According to DFT (r2SCAN), cubic intermetallic Zr$_4$Pd$_7$Ga$_6$ (space group Im$\bar{3}$m, No. 229) has an absorptive part of the interband relative permittivity at 3 eV of 13 and an absorptive part of the interband relative permittivity at 5 eV of 10.